Computed values

We ran r2SCAN+SOC on a neutral Pt-on-Ir antisite (site 3 of 3) in Mo2Ir5Pt in Amm2 (32-atom cell, from the pure elements) and found that its defect formation energy is 0.3 eV.
When the neutral hydrogen interstitial (H$_{\mathrm{i}}$) in Ti$_{2}$IrGe$_{2}$ in P4/mnc (40-atom cell, from the pure elements) is calculated with HSE (remark: doubtful: it includes the strain energy of another functional's geometry), the defect formation energy is 0.2 eV.
When a neutral ruthenium vacancy (Vac$_{\mathrm{Ru}}$) (14-fold site) in VRu$_{3}$Si$_{2}$ in P4/mmm (24-atom cell, from the pure elements) is calculated with PET-OMat-S (machine-learned potential), the defect formation energy is 2.2 eV.
When a neutral palladium-on-tin antisite defect (Pd$_{\mathrm{Sn}}$) in Pd$_{2}$AuSn in P4/mmm (32-atom cell, from the pure elements) is calculated with optPBE-vdW (remark: doubtful: it includes the strain energy of another functional's geometry), the defect formation energy is 0.0 eV.